Calculated properties

| Formula | Space group | Method | Result |
|---|---|---|---|
| Cu2ZnSi | R-3m, no. 166 | DFT-r2SCAN | worst-axis ρ0λ 12.7 ×10⁻¹⁶ Ω m² |
| Y5Nb2O12 | C2/m | DFT-r2SCAN | magnetic moment 0.00 μB per atom |
| ScMgSn | Pnma | DFT-r2SCAN | dNN(Mg–Sn) 2.84 Å; dNN(Sc–Sn) 3.01 Å |
| YCoCuSi2 | I-4m2, no. 119 | DFT-r2SCAN | absorptive part of the interband relative permittivity at 3 eV 12; absorptive part of the interband relative permittivity at 5 eV 10 |
| ordered Hf0.2Ti0.8In | P4/mmm, no. 123 | DFT-r2SCAN | DOS(EF) 0.50 per eV per atom |
| Ca2MgTeO6 | C2/m, no. 12 | DFT-r2SCAN | elastic modulus c44 69.3 GPa; elastic modulus c55 79.1 GPa; elastic modulus c66 50.7 GPa; elastic modulus c15 -15.2 GPa; elastic modulus c25 -2.4 GPa; elastic modulus c35 -20.3 GPa |
| NaSrCuF6 | P312, no. 149 | DFT-r2SCAN | effective hole mass parallel to the ab plane 30 m0 |
| Sr8As5Te | I-4, no. 82 | r2SCAN+rVV10 | dNN(Sr–As) 3.10 Å; dNN(Sr–Te) 3.26 Å |
| Sc2Mg2Rh | I4/mmm | DFT-r2SCAN | avg. Bader charge (Sc) 1.34 e; avg. Bader charge (Mg) -0.23 e; avg. Bader charge (Rh) -2.22 e |
| YMo3B7 | Pnma, no. 62 | DFT-r2SCAN | elastic modulus c11 553 GPa; elastic modulus c12 100 GPa; elastic modulus c13 167 GPa; elastic modulus c22 588 GPa; elastic modulus c23 129 GPa; elastic modulus c33 449 GPa |
| Y2AgGa3 | Fmmm | DFT-r2SCAN | formation energy from the elements -0.66 eV/atom |
| Ni7CuZn4 | P-1 | DFT-r2SCAN | avg. Bader charge (Ni) -0.14 e; avg. Bader charge (Cu) -0.01 e; avg. Bader charge (Zn) 0.25 e |
| CaZn11 | I41/amd, no. 141 | DFT-r2SCAN | shortest Zn–Zn distance 2.55 Å; dNN(Ca–Zn) 3.24 Å |
| Hf2FeGa3 | P63/mmc, no. 194 | DFT-r2SCAN | total DOS at the Fermi energy calculated with SOC 0.46 per eV per atom |
| La12AgIn3 | P4/mmm, no. 123 | DFT-r2SCAN | indium 5s occupation number per atom 1.2; mean energy of the filled indium 5s states measured from the Fermi level -5.15 eV; indium 5p occupation number per atom 2.1; mean energy of the filled indium 5p states measured from the Fermi level -1.18 eV |
| BiTeO4F | C2/m, no. 12 | DFT-r2SCAN | theoretical bandgap 2.77 eV |